Calculated properties

* CsLaRh4P4 in P4/mmm: r²SCAN magnetic moment 0.05 μB/atom
* tetragonal HfZr₂Ga₅Bi₂ in I4/mmm, No. 139: r²SCAN volume 20.1 Å³/atom
* rhombohedral NaLaS₂ in R3̄m, No. 166: PBEsol formation energy -1.86 eV/atom
* In2O3: In2O3 with 1 Ga, 1 O and 1 H added, and 1 In removed, in charge state +1, structure 5a73bb: PBEsol energy from the start -0.45 eV